Calculated properties

When Tm2Ni2O7 (Fd-3m) is calculated with r2SCAN+U (remark: 4f moments left out), the net magnetization is 0.00 μB/atom.
We ran r²SCAN on the Na₂Li₂Sr₂CaSi₂N₆(0 0 1) surface (No. 1) (remark: may be polar) and found that its surface energy γ is 0.89 J/m^2.